DFT results

r2SCAN predicts that an In atom (bonded to 5 O; 3.56 Å from the defect) at interstitial H (charge -1; as H on metal; nearest metals Zn at 1.6 Å, Zn at 1.7 Å, Ga at 3.1 Å, In at 3.3 Å and In at 3.3 Å) in amorphous 3:1:2 indium-gallium-zinc oxide (remark: not checked against measurements; a learned potential made the glass; usually not the lowest form at this charge; without the cell's charged background, about 0.2 eV higher per unit of positive charge; with the core hole its sign may differ) has an initial-state ΔBE(In 1s) vs. the In mean in the defect-free film of 0.00 eV and a ΔEB(In 1s, initial state) with respect to the same site in the defect-free cell of -0.35 eV. ωB97X-D3(BJ) gives the reactant complex of the gas-phase reaction Al(CH3CH(CH3)O)(CH3)2 + B(OH)(OSiH3)2 → Al(OB(OSiH3)2)(CH3)2 + CH3CH(CH3)OH (singlet; second reactant: a molecular model of boron's hydroxyl; surface modeled: silica) a r_H–O (bond formed during the reaction) of 3.03 Å and a Mayer bond order of the H–O bond formed in the reaction of 0.00.